First-principles data

compound & space group & functional & result \\
\hline
BaSSeSn & P6₃mc & r²SCAN+rVV10 & mean Bader basin volume (Ba) 28.9 Å³; mean Bader basin volume (Sn) 27.5 Å³; mean Bader basin volume (Se) 39.7 Å³; mean Bader basin volume (S) 35.0 Å³ \\
wurtzite AlP & P63mc & r²SCAN & mean Bader basin volume (Al) 6.3 Å³; mean Bader basin volume (P) 34.8 Å³ \\